Calculated properties

We ran r²SCAN on Ti8In (I4/mmm) and found that its ħω_p is 2.16 eV, its rms Fermi velocity ⟨v_F²⟩^(1/2) is 1.83 ×10⁵ m/s, its ρ0λ product is 21.0 ×10⁻¹⁶ Ω m², its minimum plasma energy ħω_p is 2.03 eV, its maximum Drude plasma frequency is 2.41 eV and its product of resistivity and electron mean free path along the most favourable axis is 16.8 ×10⁻¹⁶ Ω m².
We ran r²SCAN on PdS (No. 131) and found that its ħω_p is 0.42 eV, its rms Fermi velocity ⟨v_F²⟩^(1/2) is 1.48 ×10⁵ m/s, its ρ0λ product is 480 ×10⁻¹⁶ Ω m², its minimum plasma energy ħω_p is 0.40 eV, its maximum Drude plasma frequency is 0.44 eV and its product of resistivity and electron mean free path along the most favourable axis is 418 ×10⁻¹⁶ Ω m².
When Sr₃Ga₂Ge₄ (No. 12) is calculated with r²SCAN, the ħω_p is 3.16 eV, the rms Fermi velocity ⟨v_F²⟩^(1/2) is 4.81 ×10⁵ m/s, the ρ0λ product is 25.4 ×10⁻¹⁶ Ω m², the minimum plasma energy ħω_p is 2.48 eV, the maximum Drude plasma frequency is 3.47 eV and the product of resistivity and electron mean free path along the most favourable axis is 22.0 ×10⁻¹⁶ Ω m².
When Ni₂Pd₈Cu (No. 12) is calculated with r²SCAN, the ħω_p is 4.44 eV, the rms Fermi velocity ⟨v_F²⟩^(1/2) is 3.90 ×10⁵ m/s, the ρ0λ product is 13.0 ×10⁻¹⁶ Ω m², the minimum plasma energy ħω_p is 4.29 eV, the maximum Drude plasma frequency is 4.71 eV and the product of resistivity and electron mean free path along the most favourable axis is 12.2 ×10⁻¹⁶ Ω m².
When Ag₂AuSiS₄ (No. 121) is calculated with r²SCAN, the ħω_p is 2.05 eV, the rms Fermi velocity ⟨v_F²⟩^(1/2) is 2.15 ×10⁵ m/s, the ρ0λ product is 26.5 ×10⁻¹⁶ Ω m², the minimum plasma energy ħω_p is 1.26 eV, the maximum Drude plasma frequency is 2.35 eV and the product of resistivity and electron mean free path along the most favourable axis is 20.3 ×10⁻¹⁶ Ω m².
We ran r²SCAN on SrPdCuAl₅ (No. 44) and found that its ħω_p is 5.20 eV, its rms Fermi velocity ⟨v_F²⟩^(1/2) is 8.70 ×10⁵ m/s, its ρ0λ product is 16.5 ×10⁻¹⁶ Ω m², its minimum plasma energy ħω_p is 4.79 eV, its maximum Drude plasma frequency is 5.89 eV and its product of resistivity and electron mean free path along the most favourable axis is 13.3 ×10⁻¹⁶ Ω m².
When Zr2BeP (P21/m) is calculated with r²SCAN, the ħω_p is 3.73 eV, the rms Fermi velocity ⟨v_F²⟩^(1/2) is 4.24 ×10⁵ m/s, the ρ0λ product is 16.1 ×10⁻¹⁶ Ω m², the minimum plasma energy ħω_p is 2.69 eV, the maximum Drude plasma frequency is 4.91 eV and the product of resistivity and electron mean free path along the most favourable axis is 9.76 ×10⁻¹⁶ Ω m².
When Sc₂Cu₇ (No. 166) is calculated with r²SCAN, the ħω_p is 4.14 eV, the rms Fermi velocity ⟨v_F²⟩^(1/2) is 3.71 ×10⁵ m/s, the ρ0λ product is 11.8 ×10⁻¹⁶ Ω m², the minimum plasma energy ħω_p is 3.61 eV, the maximum Drude plasma frequency is 5.03 eV and the product of resistivity and electron mean free path along the most favourable axis is 8.84 ×10⁻¹⁶ Ω m².
We ran r²SCAN on Ag₃ZnGa (No. 12) and found that its ħω_p is 5.93 eV, its rms Fermi velocity ⟨v_F²⟩^(1/2) is 9.23 ×10⁵ m/s, its ρ0λ product is 13.7 ×10⁻¹⁶ Ω m², its minimum plasma energy ħω_p is 5.57 eV, its maximum Drude plasma frequency is 6.50 eV and its product of resistivity and electron mean free path along the most favourable axis is 11.6 ×10⁻¹⁶ Ω m².
When Sc₁₂Mn₅C₁₅ (No. 189) is calculated with r²SCAN, the ħω_p is 1.68 eV, the rms Fermi velocity ⟨v_F²⟩^(1/2) is 1.92 ×10⁵ m/s, the ρ0λ product is 36.5 ×10⁻¹⁶ Ω m², the minimum plasma energy ħω_p is 1.28 eV, the maximum Drude plasma frequency is 2.28 eV and the product of resistivity and electron mean free path along the most favourable axis is 19.0 ×10⁻¹⁶ Ω m².
We ran r²SCAN on Mo2Ni9Zn (P4/mmm) and found that its ħω_p is 2.52 eV, its rms Fermi velocity ⟨v_F²⟩^(1/2) is 1.68 ×10⁵ m/s, its ρ0λ product is 15.9 ×10⁻¹⁶ Ω m², its minimum plasma energy ħω_p is 2.04 eV, its maximum Drude plasma frequency is 2.73 eV and its product of resistivity and electron mean free path along the most favourable axis is 13.3 ×10⁻¹⁶ Ω m².
When SrGaGe (No. 44) is calculated with r²SCAN, the ħω_p is 3.79 eV, the rms Fermi velocity ⟨v_F²⟩^(1/2) is 6.13 ×10⁵ m/s, the ρ0λ product is 22.3 ×10⁻¹⁶ Ω m², the minimum plasma energy ħω_p is 2.60 eV, the maximum Drude plasma frequency is 4.45 eV and the product of resistivity and electron mean free path along the most favourable axis is 16.4 ×10⁻¹⁶ Ω m².
When Hf₃Pd₁₂Au (No. 123) is calculated with r²SCAN, the ħω_p is 3.68 eV, the rms Fermi velocity ⟨v_F²⟩^(1/2) is 5.91 ×10⁵ m/s, the ρ0λ product is 23.7 ×10⁻¹⁶ Ω m², the minimum plasma energy ħω_p is 2.47 eV, the maximum Drude plasma frequency is 4.15 eV and the product of resistivity and electron mean free path along the most favourable axis is 19.1 ×10⁻¹⁶ Ω m².
We ran r²SCAN on Co4RhIr3 (C2/m) and found that its ħω_p is 4.30 eV, its rms Fermi velocity ⟨v_F²⟩^(1/2) is 2.89 ×10⁵ m/s, its ρ0λ product is 8.46 ×10⁻¹⁶ Ω m², its minimum plasma energy ħω_p is 2.48 eV, its maximum Drude plasma frequency is 5.50 eV and its product of resistivity and electron mean free path along the most favourable axis is 5.51 ×10⁻¹⁶ Ω m².
We ran r²SCAN on La₂ScInO (No. 123) and found that its ħω_p is 2.70 eV, its rms Fermi velocity ⟨v_F²⟩^(1/2) is 2.93 ×10⁵ m/s, its ρ0λ product is 21.3 ×10⁻¹⁶ Ω m², its minimum plasma energy ħω_p is 2.64 eV, its maximum Drude plasma frequency is 2.82 eV and its product of resistivity and electron mean free path along the most favourable axis is 20.9 ×10⁻¹⁶ Ω m².
When V2InC (R-3m) is calculated with r²SCAN, the ħω_p is 3.05 eV, the rms Fermi velocity ⟨v_F²⟩^(1/2) is 2.93 ×10⁵ m/s, the ρ0λ product is 16.7 ×10⁻¹⁶ Ω m², the minimum plasma energy ħω_p is 2.94 eV, the maximum Drude plasma frequency is 3.10 eV and the product of resistivity and electron mean free path along the most favourable axis is 16.3 ×10⁻¹⁶ Ω m².